Computed values

Compound & Space group & System & Functional & Distance of the cadmium atom from its nominal lattice position [Å] \\
\hline
C & Fd-3m & Cd on C's site, charge -2 & r2SCAN meta-GGA & 0.00 \\